Relaxed structures from a DFT study of an O vacancy near the interface of HfO2 on GaN(0001)

They can include metastable forms and reference structures, such as a clean host or a free molecule. Learned potentials proposed many of the starting structures, and made any amorphous part.

A periodic cell (Ga150H8Hf72N150O145, charge +2), relaxed in HSE06:
525
Lattice="11.037 11.47 0 -11.92 11.47 0 0.3635 -0.1144 23.3649" pbc="T T T"
N -2.5 2.619 0.104
N 2.57 3.974 0.108
N -6.615 6.409 0.125
N -1.244 7.89 0.101
N -10.504 10.243 0.102
N 0.986 10.275 0.095
N -5.209 11.902 0.066
N 6.281 11.897 0.086
N 0.175 13.162 0.109
N -2.932 14.097 0.1
N -6.152 14.855 0.084
N 5.391 14.884 0.054
N 2.18 15.461 0.123
N -1.696 19.342 0.097
N 0.572 1.608 0.228
N -0.493 4.721 0.16
N 4.853 6.415 0.184
N 1.812 7.031 0.152
N -4.493 8.65 0.205
N 6.97 8.644 0.228
N -7.321 9.354 0.208
N 4.136 9.361 0.241
N -0.891 16.223 0.164
N -3.465 5.654 0.29
N 9.331 10.931 0.312
N -2.141 10.961 0.302
N -3.913 17.11 0.273
N 1.39 18.523 0.26
N -8.257 12.45 0.371
N 3.257 12.466 0.427
Ga 4.375 4.585 0.719
Ga 0.54 8.439 0.707
Ga -2.664 9.107 0.721
Ga 3.979 16.055 0.736
Ga 0.064 19.918 0.743
Ga -3.131 20.557 0.72
Ga -3.886 3.801 0.809
Ga 1.266 5.258 0.814
Ga -1.636 6.116 0.834
Ga -5.651 10.1 0.846
Ga -8.696 10.605 0.771
Ga 2.791 10.615 0.793
Ga -3.442 12.341 0.772
Ga 8.054 12.328 0.786
Ga -1.169 14.431 0.849
Ga -4.386 15.266 0.778
Ga -2.086 17.575 0.832
Ga -0.729 2.915 0.869
Ga 3.523 7.618 0.927
Ga 5.824 10.08 0.866
Ga -0.33 11.457 0.939
Ga -6.535 13.112 0.871
Ga 4.984 13.122 0.888
Ga -9.674 13.673 0.919
Ga 0.842 16.715 0.87
Ga -4.837 6.869 0.956
Ga 6.612 6.866 0.954
Ga -7.9 7.649 0.958
Ga -11.819 11.406 0.983
Ga 1.841 13.682 0.957
N 4.44 4.583 2.725
N 0.507 8.413 2.703
N -2.6 9.158 2.713
N -3.454 12.25 2.737
N 4.018 16.058 2.726
N 0.059 19.873 2.727
N -3.046 20.617 2.722
N -0.799 3.017 2.819
N -3.893 3.829 2.768
N 1.357 5.327 2.77
N -1.695 6.116 2.783
N 3.563 7.637 2.845
N -5.657 9.991 2.794
N 5.817 9.991 2.811
N -8.757 10.672 2.76
N 2.721 10.684 2.773
N -0.37 11.454 2.839
N 8.03 12.244 2.75
N -6.542 13.019 2.802
N 4.952 13.035 2.813
N -9.649 13.738 2.848
N -1.234 14.491 2.802
N -4.346 15.294 2.75
N 0.928 16.793 2.803
N -2.142 17.577 2.784
N -4.812 6.871 2.852
N 6.662 6.864 2.857
N -7.895 7.638 2.86
N 1.834 13.746 2.862
N -0.82 22.891 2.883
Ga -2.572 2.541 3.426
Ga 2.699 4.07 3.413
Ga -0.391 4.815 3.428
Ga -3.45 5.605 3.437
Ga 4.882 6.343 3.43
Ga 1.785 7.118 3.409
Ga -1.258 7.913 3.379
Ga -4.348 8.686 3.412
Ga 7.124 8.674 3.414
Ga -7.422 9.443 3.425
Ga 4.049 9.431 3.418
Ga -10.505 10.152 3.437
Ga 0.97 10.162 3.418
Ga -2.165 10.937 3.392
Ga 9.308 10.919 3.414
Ga -5.206 11.759 3.426
Ga 6.278 11.754 3.437
Ga -8.31 12.457 3.412
Ga 3.182 12.459 3.419
Ga -3.02 14.02 3.407
Ga -6.127 14.816 3.393
Ga 5.37 14.822 3.416
Ga 2.275 15.545 3.434
Ga -0.837 16.288 3.436
Ga -3.905 17.066 3.431
Ga 1.351 18.593 3.42
Ga -1.711 19.374 3.393
Ga 0.507 1.752 3.473
Ga 0.064 13.236 3.482
Ga 4.457 17.817 3.451
N -1.266 7.899 5.346
N -2.149 10.942 5.348
N -6.113 14.789 5.348
N 0.497 1.766 5.41
N -2.579 2.535 5.383
N 2.704 4.074 5.37
N -0.39 4.828 5.385
N -3.465 5.605 5.383
N 4.908 6.361 5.377
N 1.805 7.122 5.367
N -4.347 8.662 5.365
N 7.129 8.657 5.369
N -7.43 9.42 5.374
N 4.044 9.416 5.368
N 0.948 10.174 5.37
N 9.324 10.934 5.368
N -5.214 11.721 5.368
N 6.264 11.72 5.375
N -8.315 12.466 5.362
N 3.168 12.471 5.364
N 0.06 13.243 5.411
N -3.017 14.009 5.369
N 5.368 14.794 5.362
N 2.273 15.548 5.38
N -0.828 16.299 5.39
N -3.907 17.071 5.38
N 4.473 17.835 5.388
N 1.371 18.594 5.375
N -1.708 19.364 5.359
N 0.512 21.637 5.387
Ga 2.276 2.276 5.981
Ga -0.818 3.049 6.036
Ga -3.898 3.817 6.003
Ga 4.476 4.579 5.99
Ga 1.375 5.341 6.01
Ga -1.698 6.12 6.011
Ga -4.795 6.885 6.011
Ga 6.676 6.878 6.005
Ga 3.577 7.636 5.992
Ga 0.489 8.395 6.01
Ga -2.585 9.167 6.012
Ga 8.888 9.159 6.023
Ga -5.667 9.935 6.001
Ga 5.808 9.929 5.998
Ga -8.759 10.686 6.004
Ga 2.72 10.685 5.993
Ga -0.386 11.447 5.995
Ga 11.092 11.443 6.002
Ga -3.453 12.221 6.006
Ga 8.024 12.216 6.02
Ga -6.546 12.993 5.969
Ga 4.937 12.992 5.975
Ga 1.841 13.749 5.987
Ga -1.263 14.522 6.038
Ga -4.345 15.284 5.993
Ga 4.041 16.054 6.008
Ga 0.937 16.814 6.017
Ga -2.146 17.587 6.017
Ga 3.14 19.111 6.004
Ga 0.047 19.862 6.023
N 2.275 2.273 7.925
N 4.486 4.574 7.933
N -5.675 9.922 7.949
N 5.8 9.918 7.945
N -8.764 10.685 7.949
N 2.716 10.687 7.939
N -0.384 11.461 7.944
N -6.536 12.976 7.911
N 4.945 12.975 7.912
N 1.842 13.75 7.927
N -4.333 15.279 7.945
N 4.049 16.052 7.946
N -0.813 3.052 8.009
N 1.374 5.339 7.975
N -1.707 6.115 7.971
N -4.802 6.885 7.97
N 6.673 6.879 7.967
N 3.573 7.633 7.951
N 0.481 8.392 7.967
N -2.587 9.17 7.97
N 8.89 9.163 7.979
N 11.093 11.457 7.954
N -3.45 12.207 7.96
N 8.025 12.202 7.971
N -1.251 14.524 8.01
N 7.144 15.28 7.953
N 0.937 16.812 7.98
N -2.149 17.583 7.979
N 3.135 19.106 7.964
N 0.041 19.86 7.979
Ga 2.722 4.052 8.532
Ga -8.303 12.48 8.53
Ga 3.18 12.479 8.531
Ga -6.107 14.756 8.531
Ga 5.368 14.753 8.535
Ga 2.285 15.528 8.544
Ga 0.529 1.755 8.59
Ga -0.394 4.854 8.629
Ga -3.476 5.605 8.583
Ga 4.897 6.362 8.579
Ga 1.814 7.129 8.592
Ga -1.287 7.893 8.637
Ga -4.35 8.673 8.623
Ga 7.123 8.668 8.623
Ga -7.435 9.418 8.588
Ga 4.041 9.413 8.581
Ga 0.94 10.188 8.55
Ga -2.126 10.94 8.629
Ga 9.351 10.933 8.635
Ga -5.226 11.699 8.572
Ga 6.248 11.691 8.577
Ga 0.095 13.226 8.582
Ga -3.033 13.987 8.583
Ga 8.446 13.983 8.585
Ga -0.831 16.327 8.631
Ga -3.921 17.072 8.585
Ga 4.463 17.839 8.592
Ga 1.374 18.601 8.605
Ga -1.728 19.362 8.646
Ga 0.497 21.657 8.565
N 2.748 4.038 10.469
N -3.503 5.596 10.534
N 4.863 6.356 10.543
N -7.449 9.422 10.546
N 4.026 9.414 10.536
N 0.939 10.196 10.483
N -5.215 11.684 10.519
N 6.256 11.672 10.521
N -8.283 12.487 10.456
N 3.204 12.487 10.456
N -6.093 14.739 10.462
N 5.373 14.733 10.462
N 2.316 15.519 10.484
N -3.944 17.065 10.541
N 0.495 21.666 10.503
N 0.559 1.765 10.567
N -0.393 4.86 10.639
N 1.789 7.119 10.573
N -1.298 7.889 10.598
N -4.362 8.684 10.576
N 7.111 8.68 10.574
N -2.099 10.947 10.594
N 9.376 10.937 10.599
N 0.134 13.234 10.552
N -3.031 13.967 10.561
N 8.44 13.96 10.56
N -0.824 16.334 10.64
N 4.433 17.838 10.559
N 1.349 18.593 10.589
N -1.735 19.36 10.606
Ga -1.236 14.499 11.042
Ga 2.359 2.273 11.117
Ga -0.812 3.031 11.061
Ga 4.51 4.529 11.087
Ga 1.446 5.284 11.095
Ga -4.812 6.901 11.127
Ga 6.65 6.899 11.114
Ga 0.465 8.451 11.101
Ga -8.771 10.725 11.069
Ga 2.709 10.721 11.055
Ga -6.525 12.973 11.133
Ga 4.959 12.964 11.149
Ga 1.931 13.746 11.119
Ga -4.366 15.269 11.082
Ga 7.102 15.267 11.059
Ga 4.083 16.009 11.095
Ga 1.011 16.757 11.116
Ga 0.023 19.922 11.128
Ga 3.552 7.657 11.178
Ga 5.766 9.938 11.244
Ga -5.703 9.95 11.23
Ga -0.333 11.449 11.225
Ga 11.135 11.447 11.243
Ga 7.997 12.14 11.151
Ga -3.475 12.151 11.157
Ga 3.112 19.133 11.185
Ga -1.783 6.131 11.297
Ga -2.601 9.171 11.328
Ga 8.869 9.164 11.335
Ga -2.22 17.602 11.292
O 2.525 11.027 12.842
O -0.894 2.778 12.911
O 1.984 5.252 12.923
O 6.346 6.891 12.948
H -2.642 9.28 12.884
H 8.827 9.257 12.891
O -8.956 11.018 12.862
O -6.554 12.763 12.931
O -1.276 14.231 12.882
O 7.058 15.18 12.938
O -7.187 15.652 12.914
O 4.335 15.714 12.933
O 2.486 2.387 13.023
O -5.071 6.893 12.975
O 0.625 8.612 12.977
O 4.958 12.749 12.953
O 2.077 13.887 13.017
O -4.359 15.198 12.978
O 1.551 16.729 12.958
O 0.192 20.075 13.015
O -2.207 6.247 13.08
O 3.363 7.858 13.067
O -5.813 9.934 13.101
O 5.636 9.91 13.11
O -11.565 11.526 13.115
O -0.066 11.514 13.096
O -3.599 12.098 13.092
O 7.864 12.076 13.075
O -2.607 17.718 13.081
O 2.926 19.336 13.073
Hf 1.5 7.025 13.879
Hf 8.357 13.941 13.872
Hf -3.035 13.956 13.888
Hf 1.047 18.491 13.909
Hf 0.658 1.9 13.979
Hf 0.25 13.343 13.972
Hf -5.099 5.111 14.093
Hf 5.134 8.041 14.149
Hf -6.325 8.066 14.114
Hf -7.995 12.322 14.127
Hf 3.51 12.268 14.143
Hf -5.61 16.568 14.056
Hf 3.241 4.31 14.279
Hf -10.209 10.203 14.336
Hf 1.259 10.176 14.298
Hf 2.848 15.765 14.277
O 4.598 5.997 14.582
Hf -4.562 11.037 14.566
Hf 6.878 11.073 14.584
O 4.215 17.539 14.613
O -0.061 5.974 14.724
O -0.507 17.507 14.836
O -4.612 8.983 14.926
Hf -2.06 6.15 15.011
O 6.782 9.025 14.99
Hf -2.576 17.602 15.004
O -2.428 4.061 15.05
O 3.121 10.406 15.123
O 1.505 12.26 15.135
O -2.535 15.504 15.069
O 1.448 3.386 15.198
O -8.353 10.504 15.184
O -10.062 12.259 15.15
O 1.029 14.835 15.204
O -1.024 1.76 15.34
O -1.418 13.137 15.262
O 2.354 5.872 15.427
O -7.957 14.008 15.442
O 3.552 14.003 15.408
O -4.583 17.761 15.404
O 1.435 8.263 15.452
O 5.142 11.838 15.539
O -6.272 11.897 15.47
O 7.321 13.187 15.508
O 1.957 17.309 15.499
O 1.115 19.717 15.485
O -4.056 6.264 15.587
O -4.067 13.282 15.572
O -0.609 21.555 15.748
O -0.116 10.166 15.776
O -2.936 10.702 15.847
O -5.776 15.534 15.784
O 5.611 15.542 15.774
O 8.521 10.724 15.86
O 4.314 8.349 16.088
O -7.083 8.473 16.054
O -1.783 7.921 16.218
O -2.311 19.367 16.178
Hf 0.658 4.929 16.364
Hf 0.259 16.353 16.357
Hf -3.647 8.816 16.642
Hf -1.235 11.61 16.628
Hf 7.826 8.884 16.665
Hf 10.282 11.593 16.658
Hf -5.993 13.7 16.674
Hf 5.585 13.681 16.67
Hf 4.185 10.341 16.842
Hf 2.707 18.673 16.843
Hf -2.116 3.07 16.885
O -1.562 5.206 16.919
Hf 3.053 7.07 16.947
Hf -7.211 10.523 16.854
Hf -2.789 14.482 16.915
Hf 2.459 2.196 17.019
Hf 2.113 13.604 16.958
Hf 0.02 8.577 17.118
O -5.199 10.128 17.123
O -2.917 16.677 17.094
Hf -0.519 19.976 17.105
O 6.2 10.143 17.172
O 4.225 17.264 17.244
O 4.667 5.839 17.282
O 2.378 4.329 17.383
Hf -4.786 5.414 17.447
O -0.101 3.475 17.535
O 0.349 12.796 17.466
O 1.821 15.673 17.494
Hf -5.088 16.854 17.451
O 0.83 1.107 17.564
O 0.603 6.568 17.569
O 7.09 14.892 17.61
O -0.881 15.229 17.57
O -0.243 17.902 17.573
O -8.469 11.955 17.694
O 3.106 11.952 17.662
O 2.072 8.843 17.803
O -4.556 14.698 17.763
O 7.039 7.415 17.866
O -4.538 7.454 17.896
O 1.428 20.194 17.868
O -2.122 12.834 18.035
O 9.355 12.838 18.031
O 3.988 14.32 18.036
O -7.53 14.269 18.059
O -1.352 21.546 18.145
O -0.824 10.178 18.183
O -6.018 12.189 18.218
O 5.633 12.406 18.361
O -7.118 9.646 18.739
O -3.295 9.552 18.672
O 8.128 9.591 18.695
Hf 3.338 16.221 18.746
Hf 3.814 4.741 18.772
O 4.385 9.797 18.84
Hf -1.86 16.968 18.826
Hf -1.15 5.614 18.884
O -3.142 5.708 18.931
O 2.627 18.196 18.873
O 3.051 6.695 19.037
Hf -0.41 13.729 19.135
Hf 0.048 2.189 19.186
O -1.259 7.617 19.185
Hf -5.154 10.489 19.162
Hf 6.318 10.563 19.187
O -6.114 16.284 19.191
O -1.911 19.006 19.227
O 2.163 2.609 19.306
O 5.311 16.37 19.347
O -3.79 17.113 19.303
O 1.807 13.914 19.39
Hf 3.846 12.705 19.538
O -1.32 3.707 19.647
Hf -8.673 8.786 19.617
Hf -7.672 12.647 19.571
Hf -3.55 7.582 19.713
Hf 2.823 8.845 19.671
O -1.978 15.036 19.666
Hf -4.085 19.075 19.76
Hf 9.611 10.412 19.94
Hf -1.87 10.496 19.912
O -0.13 0.498 20.328
O 2.223 10.623 20.252
O -5.111 8.845 20.409
O -9.165 10.539 20.353
O -3.648 11.61 20.37
O -0.595 12.145 20.386
O 6.361 8.925 20.462
O 7.872 11.603 20.457
O -6.415 13.955 20.642
O -6.278 11.496 20.668
O 5.203 11.577 20.729
O 5.019 14.077 20.741
O 1.377 5.026 20.778
O 1.283 7.812 20.821
O 2.705 16.201 20.781
O 0.809 18.968 20.807
O 3.913 4.69 20.942
O -2.496 8.799 21.037
O -1.391 5.861 21.119
O 3.937 7.896 21.145
O -0.09 14.676 21.104
Hf -5.727 15.887 21.061
O -1.712 17.224 21.098
O -2.958 20.259 21.109
O -0.674 21.186 21.076
O -4.546 6.452 21.25
O -7.548 7.833 21.168
O -0.343 9.852 21.15
O 7.593 14.776 21.211
Hf 5.97 15.825 21.157
O 0.25 2.768 21.291
Hf -0.703 7.825 21.306
O -9.002 12.835 21.317
O -4.025 14.793 21.294
O -5.142 17.946 21.283
Hf -1.203 19.234 21.296
Hf 2.191 3.286 21.445
O 2.585 12.756 21.421
Hf 2.601 6.402 21.456
Hf 6.606 12.745 21.502
Hf -4.906 12.771 21.456
Hf -10.479 11.306 21.57
Hf 0.994 11.295 21.569
Hf 1.794 14.528 21.551
Hf -1.36 3.881 21.703
Hf -1.966 15.324 21.672
Hf 2.21 17.964 21.663
Hf -5.676 8.011 22.099
Hf 5.71 8.037 22.107
H -3.166 5.776 22.663
H -1.709 10.841 22.655
H 9.762 10.837 22.665
H -7.963 12.426 22.719
H -3.678 17.233 22.653
H 3.555 12.414 22.773
